Computed values

Within r2SCAN, an O atom (neighbours Ga at 1.81 Å (which has 4 O), Zn at 1.92 Å (4 O), In at 2.17 Å (4 O); 3.32 Å from the defect) at an O vacancy (charge 0; the missing O was bonded to 2 In and 1 Ga; nearest metals In at 1.5 Å, Ga at 1.7 Å, In at 2.5 Å, Zn at 3.2 Å and In at 3.5 Å) in a-InGaZnO$_4$ (low density, 5.53 g/cc) (remark: not checked against measurements; a learned potential made the glass; with the core hole its sign may differ) is found to have an O 1s binding energy shift in the initial-state approximation, relative to the O mean in the pristine film of 0.04 eV and an O 1s binding energy shift in the initial-state approximation, relative to the same atom without the defect of -0.30 eV.